We ran r2SCAN+rVV10 on P21/c Hf0.5Zr0.5O2 (epitaxial constraint: polar phase (101), biaxial strain -2%, orientation of lowest energy for this phase, 1 SQS, Hf16Zr16O64) (remark: the monoclinic phase is strongly distorted) and found that its average Bader charge per O atom is -1.35 e.